| Formula | System | Method | Remark | A_iso(⁶⁷Zn) [MHz] | Smallest-magnitude principal value of the ⁶⁷Zn hyperfine tensor [MHz] | ⁶⁷Zn hyperfine tensor eigenvalue of second-largest magnitude [MHz] | Principal value of A(⁶⁷Zn) with the largest magnitude [MHz] |
|---|---|---|---|---|---|---|---|
| InGaZnO₄ (amorphous) | Zn atom (neighbours O at 1.95, 1.95, 1.98 and 2.00 Å; nearest metal Zn at 2.93 Å; 4.25 Å from the defect) at an O vacancy (charge +1; the missing O was bonded to 2 Ga and 2 Zn; nearest metals Ga at 1.6 Å, Zn at 1.9 Å, Zn at 2.4 Å, Ga at 2.4 Å and Zn at 3.5 Å) | LAK on r2SCAN geometries | not checked against measurements; a learned potential made the glass; the isotropic part lacks core polarization; this form is never the stable one in HSE06 | 10.3 | 8.9 | 9.5 | 12.4 |